Simulation summary

| crystal | space group | system | theory | remark | result |
|---|---|---|---|---|---|
| In15Sn4Bi | P4/mmm, tetragonal | - | r2SCAN | - | E_hull 79 meV per atom |
| MnIn2Se2S2 | R3m | - | r2SCAN with spin–orbit coupling | - | orbital moment μL of Mn with magnetisation parallel to [4 2 −1] 0.016 Bohr magnetons; μ_orb of Mn (spins ∥ b) 0.012 Bohr magnetons |
| KNaSmTaO5 | P4/nmm, tetragonal | tungsten substituting for tantalum | r2SCAN with HSE06 band edges | 4f levels left out | (+/0) donor level above the valence band 3.94 eV; (+/0) donor level below the conduction band 1.13 eV; (0/-) acceptor level above the valence band 4.96 eV; (0/-) acceptor level below the conduction band 0.12 eV |
| K3AuTe | Cmcm, orthorhombic | - | r2SCAN+rVV10 | - | principal component of the electric field gradient at the gold site 1.73 ×10²¹ V/m²; EFG asymmetry parameter η at the Au site 0.12; Au quadrupolar coupling constant CQ (absolute value) 22.9 MHz; highest nuclear quadrupole resonance frequency of gold 11.5 MHz |